Calculated properties

carborundum in F4̄3m, Nb substituting for Si at the C core of the Lomer edge dislocation, Burgers vector 1/2⟨110⟩, line along ⟨110⟩, glide plane (001), core structure: 5/7 ring, one defect per 12.3 Å of line | r2SCAN (remark: the crystal between the cell's cores is strongly sheared) | Nb nearest-neighbour distance at the dislocation core (q = +1) 2.05 Å | net atomic charge of Nb at the dislocation core from Löwdin population analysis, charge state +1 1.28 e | core-centre distance of the minimum-energy site, charge +1 3.0 Å | ΔV/V (Voronoi) of its most favorable site in the clean core (q = +1) 19.8 %